Q: What does r²SCAN+rVV10 give for the reaction [C3H5O]* + Hf(NMe2)4 → NMe2* + [C3H5O]Hf(NMe2)3 (Hf(NMe2)4 = tetrakis(dimethylamido)hafnium) at a full inhibitor layer of acetone (bound by acetone → C3H5O* + ½ H2; 4.7 per nm²) on W(110) (clean surface) (1.48 nm² supercell) (remark: not checked against measurements)?
A: The transition-state energy (relative to the separated reactants) is 1.12 eV, the activation barrier (from the adsorbed state) is 1.92 eV, the reaction energy (from the separated reactants to the adsorbed products) is -0.25 eV and the reaction energy (from the separated reactants to the separated products) is 0.70 eV.

Task: estimate the r²SCAN+rVV10 result for the reaction Hf(NEtMe)4 → C12H31HfN4* + H* (by C-H scission; Hf(NEtMe)4 = tetrakis(ethylmethylamido)hafnium) on bare W-terminated (0001) surface of WC (0.88 nm² supercell) (remark: this method missed its lab check on barriers; crowded by its periodic images).
Answer: transition-state energy (relative to the separated reactants) -3.53 eV

Q: What does r²SCAN+rVV10 give for the reaction Si-H* + MoOCl4 → Si-MoOCl3* + HCl on H-passivated Si(110) with a single H bonded to every outermost Si atom (1.25 nm² supercell) (remark: this method missed its lab check on barriers; a lower path may exist; a spin crossing wasn't calculated; its electronic state is in doubt)?
A: The transition-state energy (relative to the separated reactants) is 0.70 eV.

Q: What does optB88-vdW//r²SCAN+rVV10 give for the reaction SiH3(NSi2H6) → SiH2(NSi2H6)* + H* at a full inhibitor layer of butanethiol (bound by BuSH → C4H9S* + ½ H2; 6.1 per nm²) on bare Cu(111) (1.48 nm² cell) (remark: not checked against measurements; a surface atom is drawn up, over an unknown barrier; from a constrained structure, not a true saddle)?
A: The transition-state energy (relative to the separated reactants) is 2.49 eV, the activation barrier (from the adsorbed state) is 2.98 eV and the shift of the transition-state energy by the inhibitor (inhibited less uninhibited surface, each at its best site) is 2.71 eV.

Q: What does optB88-vdW//r²SCAN+rVV10 give for the reaction Ru(EtCp)2 → Ru(EtCp)* + EtCp* (Ru(EtCp)2 = bis(ethylcyclopentadienyl)ruthenium) at a full inhibitor layer of aniline (bound by aniline → C6H6N* + H*; 2.7 per nm²), less one molecule per cell, on bare NiSi(010), in the setting Pnma, whose b is the shortest axis (1.13 nm² cell) (remark: not checked against measurements; from a constrained structure, not a true saddle; the slab has a lower form)?
A: The transition-state energy (relative to the separated reactants) is -0.01 eV and the shift of the transition-state energy by the inhibitor (inhibited less uninhibited surface, each at its best site) is 1.61 eV.

Q: What does rev-vdW-DF2//r²SCAN+rVV10 give for the reaction O-H* + MoCl5 → O-MoCl4* + HCl at a full inhibitor layer of (dimethylamino)trimethylsilane (bound by SiMe3(NMe2) + H* → SiC3H9* + C2H7N; 2.5 per nm²) on α-cristobalite SiO2(101) with 4.9 Q³ silanols per nm² (1.63 nm² supercell) (remark: not checked against measurements)?
A: The transition-state energy (relative to the separated reactants) is 1.59 eV, the activation barrier (from the adsorbed state) is 2.02 eV, the shift of the transition-state energy by the inhibitor (inhibited less uninhibited surface, each at its best site) is 2.41 eV, the reaction energy (from the separated reactants to the adsorbed products) is 1.09 eV and the reaction energy (from the separated reactants to the separated products) is 0.66 eV.

Q: What does rev-vdW-DF2//r²SCAN+rVV10 give for the reaction N-H* + HfCp(NMe2)3 → N-Hf(NMe2)3* + CpH (HfCp(NMe2)3 = (cyclopentadienyl)tris(dimethylamido)hafnium) on a-Si3N4 surface bearing 4.3 NH2 groups and 4.3 NH groups per nm² (1.16 nm² supercell) (remark: r2SCAN+rVV10 missed its lab check on barriers; crowded by its periodic images; its edge-sharing tetrahedra may be unusually reactive; one patch of a glass that a learned potential made; the slab has a lower form)?
A: The transition-state energy (relative to the separated reactants) is 0.31 eV.

Task: estimate the rev-vdW-DF2//r²SCAN+rVV10 result for the reaction O-[C4H12NSi]* + MoO2Cl2 → O-MoOCl2(O[C4H12NSi])* at a full inhibitor layer of bis(dimethylamino)dimethylsilane (bound by SiMe2(NMe2)2 + H* → SiC4H12N* + C2H7N; 2.0 per nm²) on amorphous MoO3 surface bearing 4.1 OH groups per square nanometer, a model of the native oxide on Mo metal (1.46 nm² supercell) (remark: not checked against measurements; one patch of a glass that a learned potential made).
Answer: transition-state energy (relative to the separated reactants) 0.97 eV, activation barrier (from the adsorbed state) 1.59 eV and reaction energy (from the separated reactants to the adsorbed products) -0.41 eV

Q: What does optB88-vdW//r²SCAN+rVV10 give for the reaction NiCp2 → Ni(C5H5)* + C5H5* (NiCp2 = bis(cyclopentadienyl)nickel) at a full inhibitor layer of aniline (bound by aniline → C6H6N* + ½ H2; 1.9 per nm²), less one molecule per cell, on Ru(0001) (clean surface) (1.57 nm² supercell) (remark: not checked against measurements; a higher saddle may lie on the way; from a constrained structure, not a true saddle)?
A: The transition-state energy (relative to the separated reactants) is -2.85 eV, the activation barrier (from the adsorbed state) is 0.11 eV and the shift of the transition-state energy by the inhibitor (inhibited less uninhibited surface, each at its best site) is 0.44 eV.

Q: What does r²SCAN+rVV10 give for the reaction O-[C3H9Si]* + Hf(NMe2)4 → O-Hf(NMe2)3* + [C3H9Si]NMe2 (Hf(NMe2)4 = tetrakis(dimethylamido)hafnium) at a full inhibitor layer of (dimethylamino)trimethylsilane (bound by SiMe3(NMe2) + H* → SiC3H9* + C2H7N; 3.3 per nm²) on Si0.5Ge0.5(100), with OH on each dimer's Si and H on its Ge, on alternate sides of the row (1.22 nm² cell) (remark: not checked against measurements; from a constrained structure, not a true saddle; one random arrangement of the alloy)?
A: The transition-state energy (relative to the separated reactants) is 2.54 eV and the activation barrier (from the adsorbed state) is 3.16 eV.

Q: What does optB88-vdW//r²SCAN+rVV10 give for the reaction N-H* + MoCl5 → N-MoCl4* + HCl on aminated monoclinic HfO2(001), with 3.8 bridging NH2 and 3.8 bridging OH per nm² (1.06 nm² cell) (remark: r2SCAN+rVV10 missed its lab check on barriers; other bonds change too; the slab has a lower form)?
A: The transition-state energy (relative to the separated reactants) is -0.84 eV.

Task: estimate the r²SCAN+rVV10 result for the reaction [C4H7O]* + Hf(NMe2)4 → NMe2* + [C4H7O]Hf(NMe2)3* (Hf(NMe2)4 = tetrakis(dimethylamido)hafnium) at a full inhibitor layer of butanal (bound by butanal → C4H7O* + ½ H2; 5.4 per nm²) on Pt(111) (clean surface) (1.67 nm² supercell) (remark: not checked against measurements; a structure isn't fully relaxed; from a constrained structure, not a true saddle; the reference layer relaxed to a lower form).
Answer: transition-state energy (relative to the separated reactants) 2.34 eV and activation barrier (from the adsorbed state) 2.97 eV